crystal	space group	theory	vibrational free energy at 50 K [meV/atom]	vibrational free energy at 100 K [meV/atom]	vibrational free energy at 200 K [meV/atom]	vibrational free energy at 298 K [meV/atom]	vibrational free energy at 600 K [meV/atom]	vibrational free energy at 1000 K [meV/atom]
DyCoIn5	P4/mmm	r2SCAN meta-GGA	21	15	-11	-49	-208	-480
CrNbN	P4/nmm	r2SCAN meta-GGA	62	61	53	37	-49	-220
NaBaP3O6N3H3	C2/m	r2SCAN meta-GGA	132	130	122	109	39	-99
PdAs2	C2/c	r2SCAN meta-GGA	33	29	12	-17	-147	-378